First-principles data

With PBEsol, we obtain for ordered Ga1.5Al0.5O3 (R3) (+2.4% uniaxial strain along [11-20]) a cell parameter a of 4.947 Å, a c-axis lattice parameter of 13.28 Å, a volumetric mass density of 5.789 g cm⁻³, a mean distance to the closest neighbouring atom of 1.909 Å, a minimum first-shell distance around O of 1.878 Å and a distance from O to its farthest first-shell neighbor of 2.133 Å.

With PBEsol, we obtain for PdNiSi2 (P4mm) (at 4.5 GPa) a cell parameter a of 3.190 Å, a c-axis lattice parameter of 4.872 Å, a volumetric mass density of 7.411 g cm⁻³, a mean distance to the closest neighbouring atom of 2.348 Å, a minimum first-shell distance around Ni of 2.297 Å and a distance from Ni to its farthest first-shell neighbor of 2.756 Å.

In the lab, unstrained NbKO3 (rhombic, Amm2) shows a density of 4.64 g/cm³. With PBE, we obtain for rhombohedral NbKO3 (R3m) (+1% biaxial strain in the (0001) plane) a cell parameter a of 5.785 Å, a c-axis lattice parameter of 7.028 Å, a volumetric mass density of 4.402 g cm⁻³, a mean distance to the closest neighbouring atom of 2.058 Å, a minimum first-shell distance around O of 1.878 Å and a distance from O to its farthest first-shell neighbor of 1.878 Å.

With PBEsol, we obtain for L12 Ru3Nb a cell parameter a of 3.851 Å, a volumetric mass density of 11.52 g cm⁻³ and a mean distance to the closest neighbouring atom of 2.723 Å.

Calculations on Mg3GeO4 (Cm) (-1.5% biaxial strain in the (010) plane) with rev-vdW-DF2 yield a cell parameter a of 4.220 Å, a b of 4.253 Å, a c-axis lattice parameter of 9.651 Å, a volumetric mass density of 4.096 g cm⁻³, a mean distance to the closest neighbouring atom of 2.010 Å and a minimum first-shell distance around Ge of 1.902 Å.

With rev-vdW-DF2, we obtain for ordered Sn0.25Ge0.75Te (Pm) (+1% biaxial strain in the (001) plane) a cell parameter a of 4.623 Å, a b of 4.308 Å, a c-axis lattice parameter of 11.87 Å, a volumetric mass density of 5.952 g cm⁻³, a mean distance to the closest neighbouring atom of 2.815 Å and a minimum first-shell distance around Te of 2.764 Å.

With PBE, we obtain for WMoN2 (Pmm2) (+3% biaxial strain in the (001) plane) a cell parameter a of 2.955 Å, a b of 2.964 Å, a c-axis lattice parameter of 4.885 Å, a volumetric mass density of 11.95 g cm⁻³, a mean distance to the closest neighbouring atom of 2.204 Å and a minimum first-shell distance around N of 2.165 Å.

With PBEsol, we obtain for WNbO4 (Cmmm) (+1.2% biaxial strain in the (001) plane) a cell parameter a of 7.072 Å, a b of 7.124 Å, a c-axis lattice parameter of 2.741 Å, a volumetric mass density of 8.195 g cm⁻³, a mean distance to the closest neighbouring atom of 2.008 Å and a minimum first-shell distance around W of 1.971 Å.